DFT results

clean platinum (111) surface, ordered monolayer of the phosphonic acid C11H25O4P (R-PO(OH)2 → RPO3H* + ½ H2, R = 11-hydroxyundecyl), 3.75 molecules per square nanometre, with 1 in the computational cell; rev-vdW-DF2 (remark: not checked against measurements); monolayer formation energy per molecule from the uncoated substrate and the vapor (negative values favorable) -1.77 eV; areal reaction energy ΔE/A (uncoated surface and gas as reference, ΔE < 0 favorable) -6.6 eV/nm²; surface work function prior to functionalisation 5.99 eV
clean iridium (111) surface, ordered monolayer of the carboxylic acid C5H10O2 (R-COOH → RCOO* + ½ H2, R = butyl), 4.49 molecules per square nanometre, with 2 in the computational cell; optB88-vdW on rev-vdW-DF2 geometries (remark: not checked against measurements; a thicker slab probably binds a little more strongly); monolayer formation energy per molecule from the uncoated substrate and the vapor (negative values favorable) -1.23 eV
bare Ni(111), ordered monolayer of the thiol C11H25NS (R-SH → RS* + ½ H2, R = 11-aminoundecyl), 3.85 molecules per nm², 1 per cell; rev-vdW-DF2 (remark: not checked against measurements); monolayer formation energy per molecule from the uncoated substrate and the vapor (negative values favorable) -2.60 eV; areal reaction energy ΔE/A (uncoated surface and gas as reference, ΔE < 0 favorable) -10.0 eV/nm²; surface work function prior to functionalisation 5.37 eV
bare rutile TiO2(110), ordered monolayer of the phosphonic acid C11H26NO3P (R-PO(OH)2 → RPO3H* + H*, R = 11-aminoundecyl, H* on a surface anion), 3.49 molecules per nm², 2 per cell; r²SCAN+rVV10 on rev-vdW-DF2 geometries (remark: not checked against measurements; sensitive to the slab's thickness; protons moved, so the layer isn't quite the equation's product); monolayer formation energy per molecule from the uncoated substrate and the vapor (negative values favorable) -3.58 eV